{"formula": "Si3As4", "sg": "P31c", "case": "-1.2% (0001) biaxial strain", "xc": "PBEsol", "remark": "without LO-TO splitting", "highest zone-center phonon frequency [cm-1]": 421}
{"formula": "NbTiO4", "sg": "P4/mmm", "case": "-0.8% [001] uniaxial strain", "xc": "PBEsol", "mean transverse strain [%]": 0.143}
{"formula": "Nb3MoS7Se", "sg": "P3m1", "xc": "LDA", "remark": "doubtful", "density of states within about 0.4 eV of the Fermi level [states/eV per atom]": 0.539}
{"formula": "rocksalt titanium nitride", "sg": "Fm-3m", "xc": "r²SCAN", "density of states within about 0.2 eV of the Fermi level [states/eV per atom]": 0.409, "mean Fermi velocity [10⁵ m/s]": 7.304}
{"formula": "Cd4NSbBr2", "sg": "I-4m2", "xc": "PET-OMAD-S (machine-learned potential)", "volume [Å³/atom]": 23.2}
{"formula": "ordered InGa0.5Al0.5O3", "sg": "R3", "case": "+3% [11-20] uniaxial strain", "xc": "HSE06@PBE", "theoretical band gap [eV]": 3.60}
{"formula": "Hf5NbN6", "sg": "C2/m", "case": "-0.75% (001) biaxial strain", "xc": "PBE", "longest distance from Nb to its first shell of neighbours [Å]": 2.301, "strain normal to the (001) plane [%]": 0.606}
{"formula": "Sn2Si3CGe4", "sg": "R3m", "xc": "GFN1-xTB (tight binding)", "remark": "without LO-TO splitting", "highest zone-center phonon frequency [cm-1]": 490}
{"formula": "Ge2Sc2Te5", "sg": "P-3m1", "case": "-2.4% (0001) biaxial strain", "xc": "rVV10", "strain normal to the (0001) plane [%]": 1.781}
{"formula": "tin dioxide", "sg": "Fd-3m", "xc": "LDA", "static dielectric constant": 6.8, "measured": "SnO2 (cassiterite, P42/mnm): static permittivity 14 (natural mineral grains)"}
{"formula": "In2AlAs3", "sg": "I-4m2", "case": "-3% [110] uniaxial strain", "xc": "HSE06@PBE", "theoretical band gap [eV]": 0.86}
{"formula": "ordered In0.5Al0.5P0.5As0.5", "sg": "Pmm2", "case": "sheared by +4.5% between the [100] and [001] axes", "xc": "PBEsol", "hole mass (harmonic mean over directions) [m_e]": 0.191, "energy relative to the unstrained cell [meV/atom]": 6.969, "shear stress [GPa]": 2.068}